Computed values

crystal & case & functional & remark & electric quadrupole coupling constant C_Q of the O-17 nucleus [MHz] \\
\hline
amorphous indium gallium zinc oxide with an atomic ratio of In:Ga:Zn = 2:3:1 & O atom (bonded to 1 In, 1 Ga and 2 Zn; 3.90 Å from the defect) at interstitial H (charge -1; as a hydroxyl; nearest metals Ga at 2.6 Å, Ga at 2.6 Å, Ga at 2.8 Å, Ga at 3.4 Å and Zn at 3.4 Å) & HSE06 on r2SCAN geometries & such values missed their lab check; a learned potential made the glass; it may ionize in a larger cell; metals trap two of the electrons, and in HSE06 such forms are almost never as stable as charge +1 & -1.23 \\